Calculated properties

Compound, Space group, Case, Functional, Remark, Energy of formation [eV]
germanium carbide, #187, "neutral native Ge interstitial, 36-site supercell, μ_Ge at the Ge-rich limit", LDA, doubtful: it includes the strain energy of another functional's geometry, 6.4